Ag2GaAlO4 (10-10) surface [P-3m1, No. 164], terminated by AgO2 over GaAl, from the bulk band edges | r²SCAN | ionization potential (IP) 5.85 eV
Hf5N2 (3 0 1) surface [C2/c, No. 15], terminated by Hf5N2 over Hf5N2 | r²SCAN | azimuthally averaged tensile surface stress 1.2 N/m
Fe(OH)Br [C2/m, No. 12] | r2SCAN+U+rVV10 | energy above the convex hull 0.0 meV per atom | crystallographic density Dx 4.31 g/cm^3
Li2HfO3 [C2/c, No. 15], nitrogen dopant on an oxygen site, 4c site (0.25, 0.25, 0), most favorable growth conditions for this defect | r2SCAN with HSE06 band edges (remark: further charges may be stable) | formation energy (EF = Eg/2) 1.33 eV
B6P [R-3m, No. 166], sulfur dopant on a phosphorus site, in the growth limit that most favours this defect | r2SCAN with HSE06 band edges | formation energy (EF = Eg/2) 1.11 eV
tetragonal scheelite LuNbO4, nitrogen dopant on an oxygen site | r2SCAN with HSE06 band edges (remark: further charges may be stable) | number of singly occupied orbitals in the +3 charge state 0.00 | number of singly occupied orbitals in the +2 charge state 1 | number of singly occupied orbitals in the -1 charge state 0.00
Ba2GeAs2 [P21/c], Se on As's site, site 4e at 0.24 0.6 0.66, in the growth that favours it most | r2SCAN+rVV10 with HSE06 band edges (remark: further charges may be stable) | defect formation energy at the valence band maximum (q = +1) 0.71 eV | defect formation energy at the valence band maximum (q = -1) 2.03 eV
Sr2GaSiP [P21/m, No. 11], carbon dopant on a phosphorus site, in the growth limit that most favours this defect | r2SCAN+rVV10 with HSE06 band edges | formation energy (EF = Eg/2) 2.04 eV
Ti3Ni4Zn (10-11) surface [R-3m, No. 166], terminated by Zn over Ni and, on the other side, terminated by Ni over Ti, Ni, Ti, Ni and Ti | r²SCAN | averaged surface energy E_surf 2.21 J m-2 | average tensile surface stress (τ11 + τ22)/2 2.0 N/m
BiScO4 [Cmmm], Bi on Sc's site, in equilibrium with the phases into which the crystal would decompose | r2SCAN with HSE06 band edges (remark: further charges may be stable) | defect formation energy at the valence band maximum (q = +2) -2.71 eV
2H-MoSe2, interstitial hydrogen | HSE06 | zero-phonon line for hole capture in charge state 0 0.96 eV | lattice relaxation energy for hole capture by the 0 charge state 0.38 eV | mean phonon energy Eph for capture of a hole by the 0 charge state 44 meV | lower limit of the Huang-Rhys parameter for hole capture at q = 0 8.6 | ΔEb (classical, nonradiative hole capture, q = 0) 0.22 eV | emission peak energy for radiative hole capture in charge state 0 0.57 eV
BaSnSb2 [I4/mcm], (100) surface, ending in Sb over BaSn | r2SCAN+rVV10 | E_vac − EF 4.53 eV